Q: What does DFT (r2SCAN) give for Zn2MnAs2 (space group #164)?
A: The incompressibility is 73 GPa.

Q: What does DFT (PBE) give for ScCePSe (space group #160)?
A: The incompressibility is 75 GPa.

Task: estimate the DFT (r2SCAN) result for AlPd2Mg (space group #225) (spin-paired calculation).
Answer: incompressibility 137 GPa

Q: What does DFT (r2SCAN) give for Ni2FeMgB2 (space group #171) (spin-paired calculation)?
A: The incompressibility is 210 GPa.

Q: What does DFT (r2SCAN) give for InAgLi2 (space group #216)?
A: The incompressibility is 49 GPa.

Task: estimate the r2SCAN+rVV10 result for PdHg2Tl2Cl8 (space group #12).
Answer: incompressibility 22 GPa

Q: What does DFT (r2SCAN) give for BaSnF4 (space group P4/mmm)?
A: The incompressibility is 69 GPa.

Task: estimate the DFT (PBE) result for D019 Mg3Y (space group #194).
Answer: incompressibility 40 GPa

Q: What does DFT (r2SCAN) give for Pt5EuH4 (space group #65)?
A: The incompressibility is 154 GPa.

Task: estimate the DFT (PBE) result for Fe4Hf3Si4 (space group #71) (spin-paired calculation).
Answer: incompressibility 189 GPa

Task: estimate the DFT (r2SCAN) result for Ti2NiAl5Si2 (space group I4/mmm) (no spin).
Answer: incompressibility 129 GPa

Q: What does DFT (PBE) give for CoTaTi (space group #70)?
A: The incompressibility is 182 GPa.